DFT results

YCo2B2 (space group I4/mmm) / TASK (remark: not checked against measurements) / AFS (sum of spin-up and spin-down): 21.4 Å⁻² / average carrier speed at the Fermi level: 5.81 ×10⁵ m/s / N(EF): 0.278 states/(eV atom)
WRh3 (space group P6_3/mmc) / LAK (remark: not checked against measurements) / AFS (sum of spin-up and spin-down): 29.0 Å⁻² / average carrier speed at the Fermi level: 4.27 ×10⁵ m/s / N(EF): 0.755 states/(eV atom)
L12 ScPd3 / LAK (remark: not checked against measurements) / AFS (sum of spin-up and spin-down): 22.5 Å⁻² / average carrier speed at the Fermi level: 6.63 ×10⁵ m/s / N(EF): 0.473 states/(eV atom)
Pt2Si (diplatinum silicide) (space group I4/mmm) / GGA-PBEsol (remark: not checked against measurements) / AFS (sum of spin-up and spin-down): 28.4 Å⁻² / average carrier speed at the Fermi level: 11.6 ×10⁵ m/s / N(EF): 0.247 states/(eV atom)
Li2IrIn (space group F-43m) / LAK (remark: not checked against measurements) / AFS (sum of spin-up and spin-down): 26.5 Å⁻² / average carrier speed at the Fermi level: 9.11 ×10⁵ m/s / N(EF): 0.285 states/(eV atom)
L12 TaIr3 / r²SCAN + spin-orbit coupling (remark: not checked against measurements) / AFS (sum of spin-up and spin-down): 21.2 Å⁻² / average carrier speed at the Fermi level: 7.51 ×10⁵ m/s / N(EF): 0.279 states/(eV atom)
AgAuZn2 (space group Fm-3m) / HSE06 hybrid DFT (remark: not checked against measurements) / AFS (sum of spin-up and spin-down): 36.0 Å⁻² / average carrier speed at the Fermi level: 16.7 ×10⁵ m/s / N(EF): 0.209 states/(eV atom)
YPd (space group Cmcm) / LAK (remark: not checked against measurements) / AFS (sum of spin-up and spin-down): 24.6 Å⁻² / average carrier speed at the Fermi level: 5.77 ×10⁵ m/s / N(EF): 0.643 states/(eV atom)
Au2Be (space group I4/mmm) / TASK (remark: not checked against measurements) / AFS (sum of spin-up and spin-down): 34.3 Å⁻² / average carrier speed at the Fermi level: 14.3 ×10⁵ m/s / N(EF): 0.222 states/(eV atom)
IrO2 (iridium oxide) (space group P4_2/mnm) / r2SCAN meta-GGA (remark: not checked against measurements) / AFS (sum of spin-up and spin-down): 25.6 Å⁻² / average carrier speed at the Fermi level: 3.74 ×10⁵ m/s / N(EF): 0.469 states/(eV atom)
L10 CuAu (space group P4/mmm) / GGA-PBEsol (remark: not checked against measurements; the lattice has imaginary phonons at 295 K in one or more functionals) / AFS (sum of spin-up and spin-down): 37.1 Å⁻² / average carrier speed at the Fermi level: 11.3 ×10⁵ m/s / N(EF): 0.301 states/(eV atom)
ScGe (scandium monogermanide) (space group Cmcm) / GGA-PBEsol (remark: not checked against measurements) / AFS (sum of spin-up and spin-down): 19.8 Å⁻² / average carrier speed at the Fermi level: 4.81 ×10⁵ m/s / N(EF): 0.498 states/(eV atom)
Cu2As (space group P4/nmm) / RPBE (remark: not checked against measurements) / AFS (sum of spin-up and spin-down): 28.9 Å⁻² / average carrier speed at the Fermi level: 7.80 ×10⁵ m/s / N(EF): 0.362 states/(eV atom)
NbRh3 (space group P6_3/mmc) / HSE06 hybrid DFT (remark: not checked against measurements) / AFS (sum of spin-up and spin-down): 32.1 Å⁻² / average carrier speed at the Fermi level: 6.59 ×10⁵ m/s / N(EF): 0.470 states/(eV atom)
hcp lead (space group P6_3/mmc) / r2SCAN meta-GGA (remark: not checked against measurements; the lattice has imaginary phonons at 295 K in one or more functionals) / AFS (sum of spin-up and spin-down): 35.6 Å⁻² / average carrier speed at the Fermi level: 13.7 ×10⁵ m/s / N(EF): 0.525 states/(eV atom)
half-Heusler MgNiSb (space group F-43m) / r2SCAN meta-GGA (remark: not checked against measurements) / AFS (sum of spin-up and spin-down): 29.2 Å⁻² / average carrier speed at the Fermi level: 7.41 ×10⁵ m/s / N(EF): 0.472 states/(eV atom)